First-principles data

hybrid DFT (HSE06) gives a Ta-on-Sr substitution in SrCaGe [P31m] (sublattice concentration 1/9) a calculated gap between filled and empty levels of 0.149 eV, a net spin moment of the cell of 1 μB and a largest spin moment on one atom of 0.117 μB.
hybrid DFT (HSE06) gives ZrMo2SiC4 [P3m1] a calculated band gap of 0.00 eV.
DFT (PBEsol) predicts that a Pd-on-Cu substitution (next to 4 Ag and 8 Cu) in AgCu3 [C2/m] (8.33% Pd substitution) has a density of states within about 0.4 eV of the Fermi level of 0.293 states/eV per atom.
PET-MAD-S 1.6 (machine-learned potential) gives ZrTiPdIn [P4mm] a lowest optical phonon at the zone centre (negative if imaginary) of 87.23 cm⁻¹.
DFT (PBEsol) gives NaMg2AlSe4 [I-42m] (remark: doubtful) a hole mass (harmonic mean over directions) of 0.529 m_e.
EAM (force field) predicts that MgPdAu6 [I4/mmm] has a volume of 17.0 Å³/atom.
GLLB-SC gives a nanosheet of Ga2SnI6 [R3] (2L) a calculated band gap of 3.27 eV.
HISS gives Ba2CaAu(11-20) [R3m] (film 6.7 angstroms in thickness) (remark: doubtful: it includes the strain energy of another functional's geometry) a surface energy of 0.40 J/m2.
DD-PBE0 gives TiGaF5 [C2/c] a calculated widest gap near the Fermi level of 4.021 eV and a calculated gap between filled and empty levels of 4.021 eV.
hybrid DFT (HSE06) predicts that PtAu8Ag6(10-11) [R-3] (film 11.7 angstroms in thickness) has a density of states within about 0.2 eV of the Fermi level of 0.216 states/eV per atom.
DFT (LDA) gives ordered SrMg0.5Zn0.5 [P4/mmm] a density of states within about 0.4 eV of the Fermi level of 0.804 states/eV per atom.
TASK predicts that an Au-on-Ni substitution (site 1 of 3) in Cr3Ni5 [Cmmm] (sublattice concentration 1/20) has a density of states within about 0.4 eV of the Fermi level of 1.000 states/eV per atom, a spin polarisation near the Fermi level of 43.35 %, a net spin moment of the cell of 42.68 μB and a largest spin moment on one atom of 3.278 μB.
DFT (r2SCAN) predicts that a (0001)-oriented film of TaNb2Co9 (≈12-Å-thick layer with the outermost Co substituted by Ir, indices in the ordered crystal's lattice basis) has a density of states within about 0.2 eV of the Fermi level of 0.926 states/eV per atom.
DFT (PBEsol) gives the neutral Ge vacancy (site 1 of 2) in ordered Y4Ge2.5Sn0.5 [I-4] (simulation box of 28 atoms) a density of states within about 0.4 eV of the Fermi level of 0.645 states/eV per atom.
DFT (PBEsol) gives TaCo4Al5 [P4/mmm] a density of states within about 0.2 eV of the Fermi level of 0.488 states/eV per atom.
DFT (PBEsol) predicts that a neutral Sb vacancy in Au4GaSnSb2 [I4/mmm] (32-atom cell, from the pure elements) (remark: doubtful) has a defect formation energy of 1.10 eV.
r2SCAN+rVV10 predicts that a F-on-O substitution (site 4 of 7) in Na2ZrGe2O7 [P-1] (sublattice concentration 1/14) has a net spin moment of the cell of 1 μB.
DFT (r2SCAN) predicts that the neutral As vacancy (site 3 of 6) in In7As6Sb [P1] (28-atom supercell, referenced to the pure elements) has a defect formation energy of 2.71 eV.
r2SCAN+rVV10 gives the (010) surface of Si [P21/m] (5.8 Å film, hydrogen-capped) an electron affinity of 2.89 eV.
SCAN+rVV10 predicts that YbPtGe(010) [Pnma] (film 6.5 angstroms in thickness) (remark: doubtful: it includes the strain energy of another functional's geometry) has a surface energy of 1.56 J/m2.
MACE-MPA-0 (machine-learned potential) gives La2Ni2Ga(010) [C2/c] (film 8.2 angstroms in thickness) a surface energy of 0.99 J/m2.
DFT (r2SCAN) gives the (101) surface of Co2ZnAl3 [P4/mmm] (8.2 Å film) a density of states within about 0.2 eV of the Fermi level of 0.351 states/eV per atom, a spin polarisation near the Fermi level of 32.04 % and a largest spin moment on one atom of 1.370 μB.
HISS gives Ga4TeSeS2 [Pm] a calculated smallest direct gap of 2.192 eV and a hole mass (harmonic mean over directions) of 0.432 m_e.
PBEsol+SOC gives USb [Fm-3m] a density of states within about 0.2 eV of the Fermi level of 3.254 states/eV per atom, a largest spin moment on one atom of 1.942 μB and a largest orbital moment on one atom, in size of 3.131 μB. Experimentally, it has an ordered moment of 2.8 μB (NaCl type, for U).